Simulation summary

## wurtzite GaN
G0W0 with the Wannier-Mott model (from r²SCAN) results
remark: with the binding by the Wannier-Mott model
computed G0W0+BSE optical gap: 3.44 eV
lowest direct exciton energy (G0W0+BSE): 3.44 eV
experiment: band gap 3.4 eV (bulk)

## Mg3 O6 Te1 [R-3]
G0W0 with the Bethe-Salpeter equation (from r²SCAN) results
remark: estimated for the indirect exciton, with the direct one at 5.69 eV
computed G0W0+BSE optical gap: 5.44 eV

## Hg5 O14 S4 [C2]
G0W0 with the Bethe-Salpeter equation (from r²SCAN) results
remark: estimated for the indirect exciton, with the direct one at 3.87 eV
computed G0W0+BSE optical gap: 3.79 eV

## Cd2 K1 Pr1 S4 [P-3m1]
G0W0 with the Wannier-Mott model (from r²SCAN) results
remark: with the binding by the Wannier-Mott model; 4f levels left out
computed G0W0+BSE optical gap: 3.09 eV
lowest direct exciton energy (G0W0+BSE): 3.09 eV

## Be2 Ge1 S4 [I-42m]
G0W0 with the Bethe-Salpeter equation (from r²SCAN) results
remark: estimated for the indirect exciton, with the direct one at 4.09 eV
computed G0W0+BSE optical gap: 3.44 eV

## Tl2Ta3NbO11 [C2/c]
G0W0 with the Wannier-Mott model (from r²SCAN) results
remark: with the binding by the Wannier-Mott model
computed G0W0+BSE optical gap: 3.21 eV
lowest direct exciton energy (G0W0+BSE): 3.26 eV

## Ga1 La1 N2 [P3_121]
G0W0 with the Bethe-Salpeter equation (from r²SCAN) results
remark: estimated for the indirect exciton, with the direct one at 3.87 eV
computed G0W0+BSE optical gap: 3.65 eV

## Au2 Br1 Rb3 [I4/mmm]
G0W0 with the Bethe-Salpeter equation (from r²SCAN) results
computed G0W0+BSE optical gap: 4.00 eV
lowest direct exciton energy (G0W0+BSE): 4.08 eV
computed electron–hole binding energy counted in the optical gap E_opt: 0.86 eV

## Au1 La1 O2 [R-3m]
G0W0 with the Bethe-Salpeter equation (from r²SCAN) results
remark: estimated for the indirect exciton, with the direct one at 3.82 eV
computed G0W0+BSE optical gap: 3.72 eV

## ordered Cd0.25Zn0.75CN2 [I-42m]
G0W0 with the Bethe-Salpeter equation (from r²SCAN) results
computed G0W0+BSE optical gap: 4.19 eV
computed electron–hole binding energy counted in the optical gap E_opt: 0.51 eV

## ordered Mg0.5Zn0.5AlSbTe [Pmn2_1]
G0W0 with the Wannier-Mott model (from r²SCAN) results
remark: with the binding by the Wannier-Mott model
computed G0W0+BSE optical gap: 2.34 eV
lowest direct exciton energy (G0W0+BSE): 2.34 eV

## KAuS [Pnma]
G0W0 with the Bethe-Salpeter equation (from r²SCAN) results
remark: estimated for the indirect exciton, with the direct one at 3.24 eV
computed G0W0+BSE optical gap: 3.10 eV